{"compound": "WC-type NNb", "system": "dilute carbon-on-nitrogen substitution", "method": "DFT (r2SCAN)", "remark": "with a chemical potential of -2.17 eV for the replaced atom", "enthalpy of dissolution of the solute from its elemental form [eV]": -0.27}
{"compound": "low-temperature Al11Mn4", "system": "(100)-oriented surface, top layer half a plane of Al, then Al and 2 Al", "method": "DFT (r2SCAN)", "azimuthally averaged tensile surface stress [N/m]": 0.4}
{"compound": "B2Cd2O5", "space_group": "#2", "system": "beryllium-on-boron substitution, Wyck. 2i, x/a = 0.32, y/b = 0.87, z/c = 0.18", "method": "r2SCAN with HSE06 band edges", "acceptor level (0/−1) above E_v [eV]": 1.49, "acceptor level (0/−1) below E_c [eV]": 2.87}
{"compound": "CaAl2Si2-type BaCd2As2", "space_group": "P-3m1", "system": "(10-12) surface, ending in half a plane of Ba over Cd", "method": "r2SCAN+rVV10", "E_surf [J m⁻²]": 0.74}
{"compound": "CdPo", "space_group": "#216", "system": "(111)-oriented surface, top layer Po, then Cd and, on the other side, top layer Cd, then Po", "method": "r2SCAN+rVV10", "mean surface excess energy per unit area [J m⁻²]": 0.66, "average of the principal surface stresses (mean of both faces, tension positive) [N/m]": -0.3}
{"compound": "C4H6HgN8", "space_group": "#88", "system": "(001)-oriented surface, top layer half a plane of Hg, then N, 2 N (out of N2H), CN, H (out of N2H), H, H, C, half a plane of Hg and N, from the bulk band edges", "method": "r2SCAN+rVV10", "conduction band minimum below the vacuum level [eV]": 3.35}
{"compound": "Sr4Bi2O9", "space_group": "P21/c", "system": "Bi vacancy, site 2b at 0.5 0 0", "method": "r2SCAN with HSE06 band edges", "remark": "further charges may be stable", "zero-phonon line energy E_ZPL for capture of a hole by the defect with charge 0 [eV]": 1.19, "relaxation energy for hole capture in charge state 0 [eV]": 0.77}
{"compound": "Zr4Al3C6 (zirconium aluminum carbide)", "space_group": "#194", "system": "neutral zirconium vacancy defect, Wyckoff position 4e at (0, 0, 0.12), Zr-rich limit", "method": "DFT (r2SCAN)", "E_f [eV]": 6.38}
{"compound": "Sc2Ni3Si (scandium nickel silicide)", "space_group": "#194", "system": "(10-12)-oriented surface, top layer Sc, then 2 Ni, Sc and Ni", "method": "DFT (r2SCAN)", "E_vac − E_F [eV]": 3.15}
{"compound": "Ag6GeO8S", "space_group": "#141", "system": "(101)-oriented surface, top layer O, then 2 Ag, 2 O and O and, on the other side, top layer O, then Ag", "method": "DFT (r2SCAN)", "mean surface excess energy per unit area [J m⁻²]": 0.56, "average of the principal surface stresses (mean of both faces, tension positive) [N/m]": 0.9}
{"compound": "Sr7Zr(BO3)6", "space_group": "R-3", "system": "B vacancy", "method": "r2SCAN with HSE06 band edges", "spectral width of the emission at T = 300 K (h⁺ capture, initial q = -3) [eV]": 0.61}
{"compound": "NbNi4P16 (niobium nickel phosphide)", "space_group": "#15", "system": "(001)-oriented surface, top layer half a plane of Nb, then P", "method": "DFT (r2SCAN)", "E_surf [J m⁻²]": 1.11}
{"compound": "TiTa3B4 (titanium tantalum boride)", "space_group": "#25", "system": "(010)-oriented surface, top layer TiTaB2, then Ta2B2", "method": "DFT (r2SCAN)", "E_vac − E_F [eV]": 4.05}
{"compound": "SrO (strontium oxide)", "system": "oxygen vacancy diffusion, rock-salt, q=+2", "method": "CCSD(T) embedded in RPA+", "remark": "not checked against measurements", "migration barrier for the shortest hop (3.65 Å) [eV]": 1.70}
{"compound": "Li3O4Sb", "space_group": "#13", "system": "hydrogen in an interstitial position", "method": "r2SCAN with HSE06 band edges", "unpaired electron count at charge +1": 0.00, "unpaired electron count at charge 0": 1, "unpaired electron count at charge -1": 0.00}
{"compound": "PdSe2 (palladium selenide)", "space_group": "#14", "system": "bromine-on-selenium substitution", "method": "r2SCAN+rVV10 with HSE06 band edges", "remark": "further charges may be stable", "unpaired electron count at charge 0": 1, "unpaired electron count at charge -1": 0.00}